First-principles data

r2SCAN+SOC predicts that YTiP2 [R-3m] has a DOS near EF (about ±0.2 eV) of 0.538 states/eV per atom and an average Fermi velocity of 4.230 10⁵ m/s. r2SCAN predicts that Ti3Te [Pm-3m, No. 221] has a mean atomic volume of 17.6 Å^3/atom.